Compound; Space group; Theory; Result; measured
orthorhombic CsTl2MnS4; Amm2, no. 38; PBE; "mass density 4.81 g/cm^3; cohesive energy of the solid 3.19 eV per atom; DOS(EF) 0.07 per eV per atom"; -
tetragonal Rb2KCdF5; P4/mmm, no. 123; PBE0; calculated energy gap 6.58 eV; -
tetragonal TlV2Se2; I4/mmm, no. 139; PBEsol; net spin moment 0.00 μ_B/atom; -
cubic NbTc(100) surface; Pm-3m, no. 221; r2SCAN; surface energy per unit area 3.09 J m-2; -
orthorhombic PtAl3; Cmcm, no. 63; a learned potential, on a structure that the potential relaxed and DFT didn't; "mean atomic volume of the structure optimised with a machine-learned potential and not with DFT 16.15 A^3/atom; MLP-predicted formation energy with respect to competing phases for a structure relaxed by the MLP only, without DFT 48 meV per atom"; -
rhombohedral Be3O(P2O7); R3m, no. 160; r2SCAN+rVV10; enthalpy of formation -2.59 eV per atom; -
Sr4SeS3; C2/m; HSE06; calculated smallest direct band-gap energy Eg,dir 3.67 eV; -
orthorhombic RbAuSe; Cmcm, no. 63; HSE06; calculated energy gap 2.66 eV; -
orthorhombic chlorine pentafluoride (ClF5); Cmc21, no. 36; r2SCAN; net spin moment 0.00 μ_B/atom; -
monoclinic Ca3EuN2H2; C2/m, no. 12; r2SCAN; mean atomic volume 16.2 A^3/atom; -
monoclinic AuVF7; C2/m, no. 12; r2SCAN+U; mean atomic volume 13.5 A^3/atom; -
orthorhombic BaBiO2I; Cmcm, no. 63; G0W0 with the Bethe-Salpeter equation (from r2SCAN); "energy of the lowest-lying direct excitonic state at the G₀W₀+BSE level 4.05 eV; calculated binding energy of the exciton associated with the optical gap 0.70 eV"; -
orthorhombic YCo2; Cmcm, no. 63; PBE; net spin moment 0.74 μ_B/atom; YCo2 (amorphous): saturation moment per atom 1.07 μB (approximate, moment per Co atom)
monoclinic HgIO3; C2/m, no. 12; HSE06; mean atomic volume 18.9 A^3/atom; -
rhombohedral Al2AsTe; R-3m, no. 166; r2SCAN; "mass density 3.81 g/cm^3; decomposition energy ΔEd (compound minus competing phases) 41 meV per atom; cohesive energy of the solid 3.59 eV per atom"; -
MgClF; P4/nmm; r2SCAN; net spin moment 0.00 μ_B/atom; -
monoclinic CuNiF5; Cc, no. 9; r2SCAN+U; mean atomic volume 10.9 A^3/atom; -
monoclinic Zn(NO3)2·2H2O; P21/c, no. 14; r2SCAN+rVV10; calculated smallest direct band-gap energy Eg,dir 3.89 eV; -
tetragonal ordered NaIn0.5Ga0.5Te2; I-4, no. 82; r2SCAN; calculated smallest direct band-gap energy Eg,dir 1.88 eV; -
rhombohedral TlLuOS; R-3m, no. 166; r2SCAN+rVV10; net spin moment 0.00 μ_B/atom; -
CdTi(BO3)2; R-3c; r2SCAN; enthalpy of formation -2.57 eV per atom; -
hexagonal Na2LiBi; P63/mmc, no. 194; r2SCAN+rVV10; net spin moment 0.00 μ_B/atom; -
monoclinic Cs3AuF6; C2/m, no. 12; r2SCAN; enthalpy of formation -2.27 eV per atom; -
triclinic ZnAsO2F; P1, no. 1; HSE06+D3; "calculated smallest direct band-gap energy Eg,dir 4.84 eV; mass density 4.43 g/cm^3; decomposition energy ΔEd (compound minus competing phases) 55 meV per atom"; -